Task: estimate the PBE result for a (100)-oriented surface of BiSbSe3 [Pnma, #62] (film thickness 11.6 Å).
Answer: mean distance to the nearest neighbour 2.719 Å, distance between the film's outermost nuclei 11.88 Å and shortest distance between two atoms 2.590 Å